Calculated properties

- orthorhombic Pb₅STe₄ [Imm2]: hybrid DFT (HSE06) theoretical lowest direct band-gap energy E_dir 1.099 eV
- tetragonal Sc₃TiPd₄ [I4/mmm], (001)-plane biaxial strain: +2%, cell clamped out of plane: rMS-RPBEl theoretical energy gap 0.00 eV
- Pb2SeTe, sheet: evGW0@r²SCAN theoretical energy gap 1.88 eV
- Hf5MnRh4 [P4/mmm]: PET-OMat-S (machine-learned potential) formation enthalpy -0.75 eV per atom